Calculated properties

Crystal & Case & Method & Remark & O 1s binding energy (referenced to the vacuum level of the adsorbate-free surface, calibrated to one measured line) [eV] & O 1s chemical shift referenced to the substrate's own O 1s line [eV] & Initial-state component of the O 1s binding energy shift with respect to the substrate line [eV] & O 1s final-state shift vs. the substrate line [eV] \\
\hline
amorphous SiO$_{2}$ with 4.1 OH groups/nm² & surface O atom (bonded to Si, and to Si of the adsorbate; 0.7 Å below the adsorbate-free surface's top heavy atom; one of 3 alike) beside the adsorbed product of the step O-H* + (O)2Si(SiCl3)Cl* → (O)3Si(SiCl3)* + HCl (earlier: Si2Cl6 binds at O-H and loses Cl as HCl, then the grafted group loses Cl as HCl to another O-H; SiCl3 = trichlorosilyl), coverage 0.69 per nm² & r²SCAN ΔSCF on r²SCAN+rVV10 geometries & its lab check passed, but had no case like this; one small patch, and a learned potential made the glass; the surface is metastable, as it has a lower form; the product may have lower forms & 538.26 & 0.05 & 0.40 & -0.35 \\